amorphous Ga-Zn oxide (Ga:Zn = 5:1), O atom (bonded to 3 Ga at 1.87 to 1.95 Å) (the lower in coupling of 2 such), defect-free, quenched sample 3 | LAK on r2SCAN geometries (remark: such values missed their lab check; a learned potential made the glass; the sign means little, as η is near 1) | quadrupole coupling C_Q of ¹⁷O 4.44 MHz
α-Al2O3, N-Zn pair (NO–ZnAl), in its lowest form at each charge | r²SCAN (remark: the supercell may bias an open shell's anisotropy; not checked against measurements) | lowest principal value of the elastic dipole (positive if it expands the crystal) (charge -1, Fermi level at the valence band top) 4.4 eV | middle principal value of the elastic dipole (positive if it expands the crystal) (charge -1, Fermi level at the valence band top) 15.6 eV | highest principal value of the elastic dipole (positive if it expands the crystal) (charge -1, Fermi level at the valence band top) 16.4 eV
TiSi2 in Cmcm, orthorhombic, substitutional Bi on the Si site (BiSi), the lowest of the inequivalent sites | r²SCAN | Bader charge of Bi -0.39 e | magnetic moment of Bi 0 μB | relaxation volume 16.6 Å³ | shortest Bi-Si distance 2.69 Å | shortest Bi-Ti distance 2.75 Å
the aqueous conversion of [Cu(C9H6NO)(H2O)] (T-shaped, singlet, ligand bound by 1 phenolic O and 1 ring N) to [Cu(C9H7NO)(OH)] (T-shaped, singlet, ligand bound by 1 phenolic OH and 1 ring N, protonated at coordinated phenolic O), balanced by liquid water; ligand, in any protonation state: 8-hydroxyquinolinate | ωB97M-V/SMD//B3LYP-D4 with 12 explicit outer waters and a learned potential's vibrations (remark: not checked against measurements; unsure by about 10 kJ/mol) | standard Gibbs energy change at 25 °C 23.0 kJ/mol
iridium interstitial in amorphous Al2SiO5, charge +1, mean over cells' lowest sites | r²SCAN (remark: a learned potential made the glass) | Bader charge of Ir 0.32 e | net spin moment 0.0 μB
O vacancy in the interfacial region of orthorhombic HfO2(100) on amorphous SiO2, 4.5 Å into the orthorhombic HfO2 from interface 2, at a site bonded to 3 Hf | HSE06 (remark: one site in one model; this method missed its lab check) | vertical level above valence band of orthorhombic HfO2 (charge +2 to +1) 4.88 eV | relaxation energy after the vertical transition (charge +2 to +1) 1.34 eV | vertical level above valence band of orthorhombic HfO2 (charge +1 to +2) 2.26 eV | relaxation energy after the vertical transition (charge +1 to +2) 1.29 eV | mass-weighted displacement ΔQ between the charge states (+2/+1) 4.4 amu^½ Å
monoclinic ZrO2 in P21/c, N on O's site next to Sc on Zr's site, charge +1, spin 1/2, on the O site with 3 Zr at a mean 2.09 Å, about C1 symmetry, nucleus: Zr with 7 O at 2.08 to 2.28 Å, 3.14 Å from the atom with the most spin | HSE06 (remark: the isotropic part lacks core polarization) | axial ⁹¹Zr hyperfine coupling b (A∥ = a + 2b) -1.80 MHz
SiCl2CH3 on the Mo/Si-terminated (110) surface of tetragonal MoSi2 | RPBE//rev-vdW-DF2 (remark: the same calculation in rev-vdW-DF2 missed its lab check) | formation energy (against CH4(g), SiH4(g), HCl(g) and H2(g)) -1.51 eV
reaction Ni(tmeda)Cl2* + SiH3* → Ni(tmeda)Cl* + SiH3Cl* on Ni/Si-terminated NiSi(010) (axes b < a < c), tmeda: tetramethylethylenediamine | harmonic transition-state theory on rev-vdW-DF2 (remark: this method missed its lab check on barriers; the path may rise further; only an estimate, as no saddle converged) | log10 of the backward rate constant in s⁻¹ (300 °C, per site at unit coverages) 8.0
the reaction Al(N(CH3)2)Cl2* → AlCl2* + N(CH3)2* on Al/Cu-terminated θ-CuAl2(101) | rev-vdW-DF2 | Al-N distance in the transition state (breaking bond) 3.01 Å | magnitude of the transition state's imaginary frequency (rigid slab) 173 cm-1 | net Bader charge on the adsorbate in the transition state -0.35 e | zero-point correction to the forward barrier -0.04 eV
lanthanum interstitial in amorphous Zr2Al2O7, Fermi level at mid-gap | r²SCAN (remark: not checked against measurements; a learned potential made the glass) | most stable charge state 3 e
aqueous cleavage of the Si-H bond of Si(CH3)3-H (a cluster model of hydrogen-rich SiC or SiCO) by water, 3 further explicit waters, in pure water, direct path with no adduct | B3LYP-D4/C-PCM (remark: this method missed its lab check) | Gibbs energy rise at 25 °C (between the two points that set ωB97M-V's barrier) 168.1 kJ/mol
solution-phase reaction [SiO(OH)3]⁻ + C9H7NO ⇌ [Si(C9H6NO)(OH)4]⁻ in water, ligand, in any protonation state: 8-hydroxyquinolinate | ωB97M-V/SMD//B3LYP-D4 with no outer waters (remark: not checked against measurements, and ωB97M-V/SMD's mean absolute error on binding constants is 9.3 log units) | log10 of the equilibrium constant at 25 °C -3.9 | standard Gibbs energy of reaction at 25 °C 22.5 kJ/mol
o-HfO2 in Pca21, orthorhombic, F-Y pair (FO–YHf), charge -1, spin 1/2, on the O site with 3 Hf at a mean 2.10 Å, about C1 symmetry, nucleus: F with 2 Hf at 2.16 to 2.20 Å and 1 Y at 2.36 Å, part of the defect, 2.16 Å from the atom with the most spin | DD-PBE0 on HSE06 geometries (remark: this charge is never the stable one; the electron may be partly the host's own) | isotropic ¹⁹F hyperfine coupling a -3.65 MHz | axial ¹⁹F hyperfine coupling b (A∥ = a + 2b) 3.70 MHz | net spin on the atom (in its Voronoi cell) 0.008 electrons
monoclinic Ga2O3, S-vacancy pair (SO–VGa), on the Ga site with 4 O neighbours at a mean 1.84 Å and the O site with 3 Ga neighbours at a mean 1.87 Å, net spin 0 μB at charge +1 and 1 μB at charge 0 | DD-r2SCAN (remark: one charge is never the lowest (negative U); the same atoms are lower as another defect; a lower electronic state was found; it has rearranged away from the named sites; the host also self-traps holes; such values missed their lab check) | vertical emission energy if radiative (hole capture at charge 0) 1.50 eV
5-layer MoS2 in AbA BaB CbC BaB AbA stacking, sites lettered from the bottom, anions in capitals | rev-vdW-DF2 (remark: not checked against measurements; this method probably binds layers somewhat too strongly) | interlayer binding energy (per interface) 22.72 meV/Å²
HfO2 (polar orthorhombic Pca2₁) doped with Pr on 18.8% of the cation sublattice and charge-balanced by vacancies on 4.69% of O sites, stress-free, one quasi-random Hf26Pr6O61 cell | HSE06 (remark: not checked against measurements; the polar phase is strongly distorted) | lattice constant a 5.289 Å | lattice constant b 5.140 Å | lattice constant c 5.185 Å
amorphous mixed oxide of indium, gallium and zinc in the atomic proportions 2:3:1, Ga atom (bonded to 4 O; 3.21 Å from the defect) at interstitial H (charge +1; as a hydroxyl; nearest metals Ga at 2.4 Å, Ga at 2.5 Å, Ga at 3.2 Å, Ga at 3.2 Å and In at 3.5 Å) | LAK on r2SCAN geometries (remark: such values missed their lab check; a learned potential made the glass; includes a lasting rearrangement of the glass) | quadrupole coupling C_Q of ⁷¹Ga 24.0 MHz
(101) surface of α-cristobalite SiO2 with a single-silanol density of 4.9 nm⁻², etch step (*CH2)SiF3 + HF(g) → *CH3 + SiF4(g) (HF breaking the last Si-C back bond), 1.63 nm² cell | transition-state theory on r2SCAN+rVV10 (remark: this method missed its lab check on barriers) | log10 of the rate of crossing the barrier in s⁻¹ (from the gas at 1 Torr, per free site, 25 °C) -17.4 | log10 of the rate of crossing the barrier in s⁻¹ (from the gas at 1 Torr, per free site, 250 °C) -9.1 | log10 of the rate of crossing the barrier in s⁻¹ (from the gas at 1 Torr, per free site, 600 °C) -4.5 | log10 of the rate constant of crossing the barrier in s⁻¹ (from the adsorbed state, 25 °C) -17.1 | log10 of the rate constant of crossing the barrier in s⁻¹ (from the adsorbed state, 250 °C) -4.7 | log10 of the rate constant of crossing the barrier in s⁻¹ (from the adsorbed state, 600 °C) 1.9
Pt_3 cluster on Mo(110) with a 1/2 ML (2×1) O overlayer in threefold hollows, lowest form found, including any reaction with the surface | r2SCAN+rVV10 (remark: it reacts with the surface, and a lower structure may well be missing) | shortest Pt-Pt distance within the cluster 2.73 Å | shortest distance to a surface Mo atom 2.52 Å | net Bader charge on the cluster -1.68 e | net Hirshfeld spin moment on the cluster 0.0 μB | adhesion energy against the free cluster frozen in this shape (positive if bound) 13.47 eV
A-La2O3, F-vacancy pair (FO–VLa), charge -3, spin 1/2, on the O site with 4 La at a mean 2.39 Å, about Cs symmetry, nucleus: La with 7 O at 2.33 to 2.70 Å, 3.87 Å from the atom with the most spin, mean of 2 alike | HSE06 (remark: hardly checked against measurements for such a metal; the orbital term is left out, and may be large; the isotropic part lacks core polarization) | isotropic ¹³⁹La hyperfine coupling a 17.8 MHz | axial ¹³⁹La hyperfine coupling b (A∥ = a + 2b) -0.29 MHz
Ga DB backed by three N atoms near the interface of SiO2 with the polar faces of GaN, 0.7 Å into the GaN from interface 1, the Ga face, (0001), of GaN against SiO2, total charge 0, reaction: Ga• + H2S → Ga-SH + H | HSE06 (remark: one path at one site in one model; the dangling bond's spin starts on another atom; a route with other bond changes is lower; the released atom ends up bonded, not free; not checked against measurements) | energy of the transition state relative to the neutral dangling bond alone and H2S in the gas 1.93 eV
diffusion of the pair of substitutional Ge and a vacancy on Al sites along the Σ5 (210)[001] symmetric tilt grain boundary in L12 Al3Sc | r²SCAN (remark: not checked against measurements) | migration barrier (along [001]) 1.26 eV | migration barrier (along [1-20]) 1.26 eV | migration barrier in the easiest direction minus the bulk's 0.04 eV | migration barrier in the easiest direction minus the bulk's, plus the segregation energy -1.22 eV
gaseous Si(iBu)Cl2, name: dichloro(isobutyl)silicon | binary-encounter-Bethe (BEB) theory on G0W0 levels//ωB97X-D3(BJ) (remark: not checked against measurements) | electron-impact ionization rate coefficient (Maxwellian electrons, kT = 2 eV) 4.8e-16 m³/s | electron-impact ionization rate coefficient (Maxwellian electrons, kT = 3 eV) 4.1e-15 m³/s | electron-impact ionization rate coefficient (Maxwellian electrons, kT = 5 eV) 2.8e-14 m³/s | electron-impact ionization rate coefficient (Maxwellian electrons, kT = 10 eV) 1.5e-13 m³/s
clean MgO(100), surface O atom (bonded to 4 Mg, and to Hf of the adsorbate; 0.4 Å above the adsorbate-free surface's top heavy atom) beside intact adsorbed Hf(NEtMe)4, coverage 0.71 per nm² | r2SCAN+rVV10 | shortest bond length O-Mg 2.15 Å | longest bond length O-Mg 2.23 Å | bond length O-Hf (to the adsorbate) 2.24 Å
amorphous mixed oxide of indium, gallium and zinc in the atomic proportions 2:1:2, Zn atom (bonded to 4 O; 3.75 Å from the defect) at an O vacancy holding one H (charge -1; as H on metal; the missing O was bonded to 3 In and 1 Zn; nearest metals In at 1.8 Å, In at 2.2 Å, Zn at 2.2 Å, In at 2.3 Å and Zn at 3.7 Å) | r²SCAN (remark: such values missed their lab check; a learned potential made the glass; it may ionize in a larger cell; metals trap two of the electrons, and in HSE06 such forms are almost never as stable as charge +1) | quadrupole coupling C_Q of ⁶⁷Zn -21.4 MHz | field-gradient asymmetry η 0.73
N2H4(ad) → 2 NH2(ad) on Ir(111) (CH2CHCH2 precoverage: 2.9 nm⁻²), 1.03 nm² cell | harmonic transition-state theory on r2SCAN+rVV10//rev-vdW-DF2 (remark: the same calculation in rev-vdW-DF2 missed its lab check on clean surfaces' barriers; the layer rearranges into a higher form than its reference, and a lower one may exist) | log10 of the forward rate constant in s⁻¹ (200 °C) 10.0 | log10 of the forward rate constant in s⁻¹ (300 °C) 10.4 | log10 of the forward rate constant in s⁻¹ (400 °C) 10.6 | log10 of the backward rate constant in s⁻¹ (300 °C, per site at unit coverages) -1.9
amorphous In-Zn-O with In:Zn = 2:1, O atom (bonded to 3 In and 1 Zn; 2.80 Å from the defect) at interstitial H (charge +1; as a hydroxyl; nearest metals Zn at 2.5 Å, In at 2.6 Å, In at 2.6 Å, Zn at 2.7 Å and In at 2.8 Å) | r²SCAN (remark: such values missed their lab check; a learned potential made the glass) | quadrupole coupling C_Q of ¹⁷O -1.13 MHz | field-gradient asymmetry η 0.56
zinc-blende CdS, substitutional Pt on the Cd site (PtCd) | HSE06 (remark: spin-orbit coupling matters here, and is left out; less sure for a partly filled d or f shell) | transition level above valence band (+1/0) 0.84 eV | transition level below conduction band (+1/0) 1.26 eV | transition level above valence band (0/-1) 1.74 eV | transition level below conduction band (0/-1) 0.37 eV
OH/H-terminated Ge(100)-(2×1) (one of each per dimer, all OH on the same side of the dimer row), Cl atom (in BCl2; bonded to B; one of 2 alike) of reacted BCl3 (split into BCl2HO (with OH from the slab, with no bond to the surface) and Cl (on Ge)), coverage 0.78 per nm² | r2SCAN ΔSCF on r2SCAN+rVV10 geometries (remark: not checked against measurements; other products may be lower) | core-level Cl 2p3/2 binding-energy shift (relative to Cl bonded to B in gaseous BCl3) -2.32 eV | initial-state part of the Cl 2p3/2 shift (relative to Cl bonded to B in gaseous BCl3) -1.22 eV | final-state (screening) part of the Cl 2p3/2 shift (relative to Cl bonded to B in gaseous BCl3) -1.10 eV
reactant adduct in the vapor-phase protolysis step In(CH3)3 + CH3CH2OH → In(CH3CH2O)(CH3)2 + CH4, singlet | PW6B95-D3(BJ)//ωB97X-D3(BJ) (remark: not checked against measurements) | enthalpy at 298 K relative to the separated reactants -44.3 kJ/mol
SnSSe/HfSe2 heterobilayer (top/bottom) in AbC/CaB stacking, upper layer Se-Sn-S bottom to top, sites lettered from the bottom, anions in capitals, strained to a common lattice | rev-vdW-DF2 (remark: not checked against measurements; sensitive to the choice of valence shells) | energy relative to AbC AbC stacking 82.06 meV per unit cell | interlayer spacing between the facing atomic planes 3.665 Å